PBE0-D3(BJ) run on gas-phase reaction Ta(NEtMe)5 + H2O → Ta(NEtMe)4(OH) + HNEtMe finished: magnitude of the transition state's imaginary frequency = 637 cm-1, O-H distance in the transition state (breaking bond) = 1.115 Å, Ta-N distance in the transition state (breaking bond) = 2.242 Å, N-H distance in the transition state (forming bond) = 1.431 Å, Ta-O distance in the transition state (forming bond) = 2.304 Å
PBE0-D3(BJ) run on gas-phase reaction GaH2(SiMe3) → GaH + SiHMe3 finished: magnitude of the transition state's imaginary frequency = 382 cm-1, Ga-H distance in the transition state (breaking bond) = 1.778 Å, Ga-Si distance in the transition state (breaking bond) = 2.417 Å, Si-H distance in the transition state (forming bond) = 1.885 Å
PBE0-D3(BJ) run on gas-phase reaction Ta(NEt)(OiPr)3 → Ta(NEt)H(OiPr)2 + Me2CO finished: magnitude of the transition state's imaginary frequency = 103 cm-1, C-H distance in the transition state (breaking bond) = 2.152 Å, Ta-O distance in the transition state (breaking bond) = 2.299 Å, Ta-H distance in the transition state (forming bond) = 1.840 Å
PBE0-D3(BJ) run on the gas-phase reaction AlCl2(NEtMe) → AlCl2(NHMe) + C2H4 finished: magnitude of the transition state's imaginary frequency = 1345 cm-1, C-H distance in the transition state (breaking bond) = 1.639 Å, N-C distance in the transition state (breaking bond) = 1.537 Å, N-H distance in the transition state (forming bond) = 1.183 Å
PBE0-D3(BJ) run on gas-phase reaction ZnI2 + HF → ZnFI + HI finished: magnitude of the transition state's imaginary frequency = 164 cm-1, F-H distance in the transition state (breaking bond) = 1.647 Å, Zn-I distance in the transition state (breaking bond) = 2.901 Å, I-H distance in the transition state (forming bond) = 1.673 Å, Zn-F distance in the transition state (forming bond) = 1.808 Å
PBE0-D3(BJ) run on gas-phase reaction TiCp(OMe)3 + SiH4 → TiCpH(OMe)2 + SiH3(OMe) finished: magnitude of the transition state's imaginary frequency = 228 cm-1, Si-H distance in the transition state (breaking bond) = 1.610 Å, Ti-O distance in the transition state (breaking bond) = 2.013 Å, Ti-H distance in the transition state (forming bond) = 1.916 Å, O-Si distance in the transition state (forming bond) = 1.828 Å
PBE0-D3(BJ) run on gas-phase reaction Ti(NHMe)(NMe2)3 → TiH(NMe2)3 + HN=CH2 finished: magnitude of the transition state's imaginary frequency = 164 cm-1, C-H distance in the transition state (breaking bond) = 2.325 Å, Ti-N distance in the transition state (breaking bond) = 2.394 Å, Ti-H distance in the transition state (forming bond) = 1.768 Å
PBE0-D3(BJ) run on gas-phase reaction Ga(Me-amd) + H2O → Ga(OH) + HMe-amd, Me-amd: N,N'-dimethylacetamidinato finished: magnitude of the transition state's imaginary frequency = 71 cm-1, O-H distance in the transition state (breaking bond) = 1.019 Å, Ga-N distance in the transition state (breaking bond) = 2.763 Å, N-H distance in the transition state (forming bond) = 1.634 Å, Ga-O distance in the transition state (forming bond) = 2.305 Å
PBE0-D3(BJ) run on the gas-phase reaction AsF3 + H2O → AsF2(OH) + HF finished: magnitude of the transition state's imaginary frequency = 396 cm-1, O-H distance in the transition state (breaking bond) = 1.067 Å, As-F distance in the transition state (breaking bond) = 2.075 Å, F-H distance in the transition state (forming bond) = 1.344 Å, As-O distance in the transition state (forming bond) = 1.960 Å
PBE0-D3(BJ) run on the gas-phase reaction AlH2(CH3) → Al(CH3) + H2 finished: magnitude of the transition state's imaginary frequency = 1323 cm-1, shortest Al-H distance in the transition state (breaking bond) = 1.586 Å, longest Al-H distance in the transition state (breaking bond) = 1.815 Å, H-H distance in the transition state (forming bond) = 1.347 Å
PBE0-D3(BJ) run on the gas-phase reaction BH2(SMe) → BH + MeSH finished: magnitude of the transition state's imaginary frequency = 934 cm-1, B-H distance in the transition state (breaking bond) = 1.724 Å, B-S distance in the transition state (breaking bond) = 1.924 Å, S-H distance in the transition state (forming bond) = 1.407 Å
PBE0-D3(BJ) run on gas-phase reaction Zn(NMe2)2 → ZnH(NMe2) + MeN=CH2 finished: magnitude of the transition state's imaginary frequency = 678 cm-1, C-H distance in the transition state (breaking bond) = 1.601 Å, Zn-N distance in the transition state (breaking bond) = 2.039 Å, Zn-H distance in the transition state (forming bond) = 1.677 Å
ωB97M-V run on the gas-phase reaction WCl6 + SiH4 → WHCl5 + SiH3Cl finished: magnitude of the transition state's imaginary frequency = 100 cm-1, Si-H distance in the transition state (breaking bond) = 1.575 Å, W-Cl distance in the transition state (breaking bond) = 2.504 Å, W-H distance in the transition state (forming bond) = 1.808 Å, Cl-Si distance in the transition state (forming bond) = 2.678 Å
PBE0-D3(BJ) run on gas-phase reaction Zr(OMe)4 + H2S → Zr(OMe)3(SH) + MeOH finished: magnitude of the transition state's imaginary frequency = 779 cm-1, S-H distance in the transition state (breaking bond) = 1.562 Å, Zr-O distance in the transition state (breaking bond) = 2.095 Å, O-H distance in the transition state (forming bond) = 1.287 Å, Zr-S distance in the transition state (forming bond) = 2.913 Å
PBE0-D3(BJ) run on the gas-phase reaction Mo(MeCp)(CO)2(NO) + NH3 → Mo(NH2)(CO)2(NO) + MeCpH finished: magnitude of the transition state's imaginary frequency = 442 cm-1, N-H distance in the transition state (breaking bond) = 1.616 Å, Mo-C distance in the transition state (breaking bond) = 3.174 Å, C-H distance in the transition state (forming bond) = 1.195 Å, Mo-N distance in the transition state (forming bond) = 2.153 Å
PBE0-D3(BJ) run on gas-phase reaction Sn(hfac)2 + H2O → Sn(OH)(hfac) + Hhfac, hfac: hexafluoroacetylacetonato finished: magnitude of the transition state's imaginary frequency = 298 cm-1, O-H distance in the transition state (breaking bond) = 1.326 Å, Sn-O distance in the transition state (breaking bond) = 2.805 Å, O-H distance in the transition state (forming bond) = 1.099 Å, Sn-O distance in the transition state (forming bond) = 2.108 Å
ωB97M-V run on gas-phase reaction Hf(MeCp)2Me(OMe) + NH3 → Hf(MeCp)2Me(NH2) + MeOH finished: magnitude of the transition state's imaginary frequency = 110 cm-1, N-H distance in the transition state (breaking bond) = 1.486 Å, Hf-O distance in the transition state (breaking bond) = 2.305 Å, O-H distance in the transition state (forming bond) = 1.058 Å, Hf-N distance in the transition state (forming bond) = 2.295 Å
PBE0-D3(BJ) run on gas-phase reaction Ir(Me-amd)(chd) + H2 → IrH(chd) + HMe-amd, Me-amd: N,N'-dimethylacetamidinato, chd: 1,3-cyclohexadiene finished: magnitude of the transition state's imaginary frequency = 1137 cm-1, H-H distance in the transition state (breaking bond) = 1.087 Å, Ir-N distance in the transition state (breaking bond) = 2.290 Å, N-H distance in the transition state (forming bond) = 1.334 Å, Ir-H distance in the transition state (forming bond) = 1.733 Å
PBE0-D3(BJ) run on the gas-phase reaction Si(nPr)Cl3 + HF → Si(nPr)FCl2 + HCl finished: magnitude of the transition state's imaginary frequency = 298 cm-1, F-H distance in the transition state (breaking bond) = 1.048 Å, Si-Cl distance in the transition state (breaking bond) = 2.418 Å, Cl-H distance in the transition state (forming bond) = 1.655 Å, Si-F distance in the transition state (forming bond) = 1.918 Å